{"formula": "θ-Al2O3", "sg": "C2/m", "case": "Mg substituting for Al (6-fold site), 1 in 12", "xc": "DFT (PBEsol)", "remark": "doubtful", "total magnetic moment per cell [Bohr magnetons]": 0.496, "maximum local spin moment [Bohr magnetons]": 0.083}
{"formula": "Ni7Sn", "sg": "Fm-3m", "case": "Pt substituting for Ni (next to 12 Ni), 1 in 28", "xc": "MVS", "remark": "doubtful", "total magnetic moment per cell [Bohr magnetons]": 14.9}
{"formula": "LiRhGa2", "sg": "Fm-3m", "case": "Fe substituting for Rh, 1 in 8", "xc": "DFT (PBEsol)", "remark": "doubtful", "total magnetic moment per cell [Bohr magnetons]": 1.339}
{"formula": "In7As3Sb4", "sg": "R3m", "case": "Sn substituting for Sb (site 4 of 4), 8.33% Sn", "xc": "BEEF-vdW", "remark": "doubtful", "total magnetic moment per cell [Bohr magnetons]": 0.257, "maximum local spin moment [Bohr magnetons]": 0.030}
{"formula": "scheelite-type BaWO4", "sg": "I41/a, no. 88", "case": "Ge-on-W substitution, 12.5% Ge-doped", "xc": "DFT (PBEsol)", "total magnetic moment per cell [Bohr magnetons]": 2, "maximum local spin moment [Bohr magnetons]": 0.382}
{"formula": "beta-Zn2V2O7", "case": "Co-on-vanadium substitution, 16.7% Co-doped", "xc": "TM", "total magnetic moment per cell [Bohr magnetons]": 2, "maximum local spin moment [Bohr magnetons]": 1.446}
{"formula": "Pb3TiSn2O9", "sg": "P3m1, no. 156", "case": "In-on-Pb substitution (site 3 of 3), site fraction 1/6", "xc": "DFT (PBEsol)", "remark": "doubtful", "total magnetic moment per cell [Bohr magnetons]": 0.440, "maximum local spin moment [Bohr magnetons]": 0.180}
{"formula": "chalcopyrite CuBSe2", "sg": "I-42d", "case": "Ga substituting for Cu, 1 in 8", "xc": "DFT (r2SCAN)", "total magnetic moment per cell [Bohr magnetons]": 0.074, "maximum local spin moment [Bohr magnetons]": 0.019}
{"formula": "In7Te10", "sg": "R32, no. 155", "case": "Ti-on-In substitution (site 1 of 3), site fraction 1/14", "xc": "DFT (PBEsol)", "total magnetic moment per cell [Bohr magnetons]": 1, "maximum local spin moment [Bohr magnetons]": 0.799}
{"formula": "ordered AlP0.5Sb0.5", "sg": "I-42d, no. 122", "case": "Sn-on-Sb substitution, site fraction 1/16", "xc": "rev-vdW-DF2", "remark": "doubtful: the moment doesn't fit the electron count, so bands are partly filled on this k-mesh", "total magnetic moment per cell [Bohr magnetons]": 0.562, "maximum local spin moment [Bohr magnetons]": 0.140}
{"formula": "AsNbO4", "sg": "P-1, no. 2", "case": "Sn-on-As substitution, site fraction 1/6", "xc": "DFT (LDA)", "total magnetic moment per cell [Bohr magnetons]": 1.001, "maximum local spin moment [Bohr magnetons]": 0.342}
{"formula": "SrTiP2O8", "sg": "C2/c, no. 15", "case": "Ge-on-P substitution, site fraction 1/8", "xc": "r2SCAN+D3(BJ)-ATM", "total magnetic moment per cell [Bohr magnetons]": 1, "maximum local spin moment [Bohr magnetons]": 0.725}
{"formula": "zinc-blende InAs", "sg": "F-43m", "case": "neutral In vacancy, 32-atom cell", "xc": "DFT (r2SCAN)", "remark": "doubtful: the moment doesn't fit the electron count, so bands are partly filled on this k-mesh", "total magnetic moment per cell [Bohr magnetons]": 1.888, "maximum local spin moment [Bohr magnetons]": 0.165}
{"formula": "VW2TaS8", "sg": "P3m1, no. 156", "case": "neutral S vacancy (site 2 of 8), 36 atoms per supercell", "xc": "DFT (LDA)", "remark": "doubtful", "total magnetic moment per cell [Bohr magnetons]": 0.007}
{"formula": "α-PbO2", "case": "Zn-on-Pb substitution, site fraction 1/8", "xc": "LDA (VWN)", "remark": "doubtful: a missing or small moment may come from starting with too little spin, or none", "total magnetic moment per cell [Bohr magnetons]": 0.000, "maximum local spin moment [Bohr magnetons]": 0.000}
{"formula": "Ga8TeSe5S2", "sg": "P1", "case": "Cd substituting for Ga (site 6 of 8), 1 in 16", "xc": "HSE06+D3(BJ)", "remark": "doubtful", "total magnetic moment per cell [Bohr magnetons]": 0.500, "maximum local spin moment [Bohr magnetons]": 0.060}
{"formula": "Cd2GeAs4", "sg": "Pnma, no. 62", "case": "Mn-on-As substitution (4-fold site), site fraction 1/16", "xc": "DFT (r2SCAN)", "remark": "doubtful: the moment doesn't fit the electron count, so bands are partly filled on this k-mesh", "total magnetic moment per cell [Bohr magnetons]": 4.444, "maximum local spin moment [Bohr magnetons]": 4.093}
{"formula": "MnNb2S4Se2", "sg": "P3m1, no. 156", "case": "Zr-on-Nb substitution (site 2 of 2), site fraction 1/8", "xc": "hybrid DFT (HSE06)", "remark": "not the ground state", "total magnetic moment per cell [Bohr magnetons]": 11.73, "maximum local spin moment [Bohr magnetons]": 3.821}
{"formula": "Ag4CdGe2S7", "sg": "Cc, no. 9", "case": "Pd-on-Ag substitution (site 4 of 4), site fraction 1/8", "xc": "DFT (PBEsol)", "remark": "doubtful", "total magnetic moment per cell [Bohr magnetons]": 0.107, "maximum local spin moment [Bohr magnetons]": 0.038}
{"formula": "Ca3RuO6", "sg": "R-3", "case": "F substituting for O (site 2 of 2), 1 in 24", "xc": "r2SCAN+rVV10", "total magnetic moment per cell [Bohr magnetons]": 9, "maximum local spin moment [Bohr magnetons]": 1.447}
{"formula": "Ag4TeO4S", "sg": "P213, no. 198", "case": "Fe-on-Ag substitution (6-fold site), site fraction 1/16", "xc": "CAM-B3LYP", "total magnetic moment per cell [Bohr magnetons]": 3, "maximum local spin moment [Bohr magnetons]": 3.447}
{"formula": "Al8P2As3Sb3", "sg": "Cm, no. 8", "case": "neutral As vacancy (site 2 of 3), 32 atoms per supercell", "xc": "AM05", "remark": "doubtful", "total magnetic moment per cell [Bohr magnetons]": 0.112, "maximum local spin moment [Bohr magnetons]": 0.013}
{"formula": "Ca2SnO4", "sg": "Pbam, no. 55", "case": "B-on-Sn substitution, site fraction 1/4", "xc": "DFT (PBEsol)", "total magnetic moment per cell [Bohr magnetons]": 1, "maximum local spin moment [Bohr magnetons]": 0.451}
{"formula": "Sr3Ga3Ge2TaO14", "sg": "P321", "case": "Al substituting for Ge, 1 in 4", "xc": "TM", "total magnetic moment per cell [Bohr magnetons]": 1, "maximum local spin moment [Bohr magnetons]": 0.367}